Within PET-OMat-S (machine-learned potential), NbNiTaZn in P4mm is found to have a lowest optical phonon at the zone centre (negative if imaginary) of 95.74 cm⁻¹. F₆MoSr in P312 (+1.6% biaxial strain in the (11-20) plane, other dimensions held) was studied in PBEsol, where its lowest optical phonon at the zone centre (negative if imaginary) equals -86.96 cm⁻¹. ScSbSe in I4/mmm was studied in r2SCAN, where its lowest optical phonon at the zone centre (negative if imaginary) equals -64.04 cm⁻¹. As₂TiZr in P6̄m2 was studied in PET-OMat-S (machine-learned potential), where its lowest optical phonon at the zone centre (negative if imaginary) equals 97.40 cm⁻¹. NaSScSe in R3m was studied in PBEsol (remark: doubtful), where its lowest optical phonon at the zone centre (negative if imaginary) equals 100.7 cm⁻¹. SnGePAs in R3m was studied in PBEsol, where its lowest optical phonon at the zone centre (negative if imaginary) equals 57.38 cm⁻¹. Within PBEsol, Mo₆Ta in R3̄m (-1% biaxial strain in the (0001) plane) is found to have a lowest optical phonon at the zone centre (negative if imaginary) of 156.6 cm⁻¹. Within PBEsol, MAX-phase InNZr₂ (+1.5% uniaxial strain along [0001], other dimensions held) is found to have a lowest optical phonon at the zone centre (negative if imaginary) of 63.06 cm⁻¹. Ag₃Al₄Cu in P4/mmm was studied in PBEsol, where its lowest optical phonon at the zone centre (negative if imaginary) equals 29.05 cm⁻¹. Within LDA, AlB₂GaSb₄ in Pmm2 (+3% biaxial strain in the (001) plane) is found to have a lowest optical phonon at the zone centre (negative if imaginary) of 67.02 cm⁻¹. Within LDA, Mo₄S₇Te in R3m is found to have a lowest optical phonon at the zone centre (negative if imaginary) of 90.59 cm⁻¹. AgBiF₄ in I4₁/amd was studied in r2SCAN, where its lowest optical phonon at the zone centre (negative if imaginary) equals 59.44 cm⁻¹. beta-wolfram (+2.4% biaxial strain in the (110) plane, other dimensions held) was studied in EAM (force field), where its lowest optical phonon at the zone centre (negative if imaginary) equals 99.10 cm⁻¹. Bi₂O₇Sr₂ in Imma (+1% biaxial strain in the (010) plane) was studied in HSE06, where its lowest optical phonon at the zone centre (negative if imaginary) equals 48.75 cm⁻¹. tricalcium dinitride (Ca₃N₂) in P6₃/mmc was studied in PET-OMAD-S (machine-learned potential), where its lowest optical phonon at the zone centre (negative if imaginary) equals 87.05 cm⁻¹. Within r2SCAN, B3P2Sb in P-4m2 is found to have a lowest optical phonon at the zone centre (negative if imaginary) of 106.2 cm⁻¹.